Computed values

isolated system of one neutral rubidium atom and one neutral rhenium atom, lowest-energy state found, with respect to the isolated atoms by scalar-relativistic r2SCAN (remark: not checked against measurements; lacks spin-orbit coupling, which matters here) -> potential energy of interaction with the atoms 1.1 Å apart 145.4 eV, potential energy of interaction with the atoms 1.2 Å apart 94.04 eV, potential energy of interaction with the atoms 1.3 Å apart 61.72 eV, potential energy of interaction with the atoms 1.4 Å apart 40.98 eV, potential energy of interaction with the atoms 1.5 Å apart 27.16 eV, potential energy of interaction with the atoms 1.6 Å apart 17.99 eV
an isolated pair of neutral Cs and Ir atoms, lowest electronic state found, relative to the separate atoms by scalar-relativistic CCSD(T) (remark: not checked against measurements; lacks spin-orbit coupling, which matters here) -> potential energy of interaction with the atoms 2 Å apart 0.895 eV, potential energy of interaction with the atoms 2.2 Å apart -0.819 eV, potential energy of interaction with the atoms 2.4 Å apart -1.454 eV
isolated system of one neutral calcium atom and one neutral xenon atom, lowest-energy state found, with respect to the isolated atoms by scalar-relativistic LDA (remark: not checked against measurements) -> potential energy of interaction with the atoms 0.6 Å apart 1045.5 eV, potential energy of interaction with the atoms 0.7 Å apart 628.9 eV, potential energy of interaction with the atoms 0.8 Å apart 405.4 eV, potential energy of interaction with the atoms 0.9 Å apart 274.9 eV, potential energy of interaction with the atoms 1 Å apart 191.1 eV, potential energy of interaction with the atoms 1.1 Å apart 133.3 eV
isolated system of one neutral argon atom and one neutral silver atom, lowest-energy state found, with respect to the isolated atoms by scalar-relativistic Hartree-Fock (remark: not checked against measurements) -> potential energy of interaction with the atoms 2 Å apart 3.006 eV, potential energy of interaction with the atoms 2.2 Å apart 1.603 eV, potential energy of interaction with the atoms 2.4 Å apart 0.911 eV, potential energy of interaction with the atoms 2.6 Å apart 0.549 eV, potential energy of interaction with the atoms 2.8 Å apart 0.346 eV, potential energy of interaction with the atoms 3 Å apart 0.225 eV
isolated system of one neutral sulfur atom and one neutral germanium atom, lowest-energy state found, with respect to the isolated atoms by scalar-relativistic PBE0 (remark: not checked against measurements) -> potential energy of interaction with the atoms 1.8 Å apart -4.759 eV
isolated system of one neutral arsenic atom and one neutral molybdenum atom, lowest-energy state found, with respect to the isolated atoms by scalar-relativistic PBE0 (remark: not checked against measurements) -> potential energy of interaction with the atoms 2.2 Å apart -2.374 eV
an isolated pair of neutral Se and Br atoms, lowest electronic state found, relative to the separate atoms by scalar-relativistic LDA (remark: not checked against measurements) -> potential energy of interaction with the atoms 0.7 Å apart 592.2 eV, potential energy of interaction with the atoms 0.8 Å apart 349.1 eV, potential energy of interaction with the atoms 0.9 Å apart 217.8 eV, potential energy of interaction with the atoms 1 Å apart 140.9 eV, potential energy of interaction with the atoms 1.1 Å apart 92.14 eV, potential energy of interaction with the atoms 1.2 Å apart 59.82 eV
isolated system of one neutral cadmium atom and one neutral antimony atom, lowest-energy state found, with respect to the isolated atoms by scalar-relativistic Hartree-Fock (remark: not checked against measurements) -> potential energy of interaction with the atoms 2.4 Å apart 1.217 eV, potential energy of interaction with the atoms 2.6 Å apart 0.523 eV, potential energy of interaction with the atoms 2.8 Å apart 0.246 eV
isolated system of one neutral palladium atom and one neutral tin atom, lowest-energy state found, with respect to the isolated atoms by scalar-relativistic Hartree-Fock (remark: not checked against measurements) -> potential energy of interaction with the atoms 1.4 Å apart 46.60 eV, potential energy of interaction with the atoms 1.5 Å apart 29.76 eV, potential energy of interaction with the atoms 1.6 Å apart 18.76 eV, potential energy of interaction with the atoms 1.8 Å apart 6.986 eV, potential energy of interaction with the atoms 2 Å apart 2.116 eV, potential energy of interaction with the atoms 2.2 Å apart 0.210 eV
isolated system of one neutral molybdenum atom and one neutral cesium atom, lowest-energy state found, with respect to the isolated atoms by scalar-relativistic Hartree-Fock (remark: not checked against measurements) -> potential energy of interaction with the atoms 0.35 Å apart 8748.6 eV, potential energy of interaction with the atoms 0.4 Å apart 6032.6 eV, potential energy of interaction with the atoms 0.45 Å apart 4354.6 eV, potential energy of interaction with the atoms 0.5 Å apart 3243.3 eV, potential energy of interaction with the atoms 0.6 Å apart 1866.1 eV, potential energy of interaction with the atoms 0.7 Å apart 1088.6 eV
an isolated pair of neutral Se and Cs atoms, lowest electronic state found, relative to the separate atoms by scalar-relativistic ωB97M-V (remark: not checked against measurements) -> potential energy of interaction with the atoms 0.3 Å apart 10864.5 eV, potential energy of interaction with the atoms 0.35 Å apart 7401.3 eV, potential energy of interaction with the atoms 0.4 Å apart 5123.6 eV, potential energy of interaction with the atoms 0.45 Å apart 3617.7 eV, potential energy of interaction with the atoms 0.5 Å apart 2647.7 eV, potential energy of interaction with the atoms 0.6 Å apart 1523.9 eV
isolated system of one neutral technetium atom and one neutral palladium atom, lowest-energy state found, with respect to the isolated atoms by scalar-relativistic CCSD(T) (remark: not checked against measurements) -> potential energy of interaction with the atoms 0.9 Å apart 324.2 eV, potential energy of interaction with the atoms 1 Å apart 195.4 eV, potential energy of interaction with the atoms 1.1 Å apart 119.4 eV, potential energy of interaction with the atoms 1.2 Å apart 73.21 eV, potential energy of interaction with the atoms 1.3 Å apart 44.83 eV, potential energy of interaction with the atoms 1.4 Å apart 27.36 eV